DFT results

| Crystal | Symmetry | Theory | Remark | Energy relative to the composition-weighted average of InGa$_3$Al$_2$N$_6$ and InSc$_3$Al$_2$N$_6$ in their Cm forms [meV per atom] |
|---|---|---|---|---|
| InSc$_2$GaAl$_2$N$_6$ | Cm, #8 | DFT (r2SCAN) | doubtful: it includes the strain energy of another functional's geometry | 24.39 |
| InScGa$_2$Al$_2$N$_6$ | Cm, #8 | HSEsol | doubtful: it includes the strain energy of another functional's geometry | 12.86 |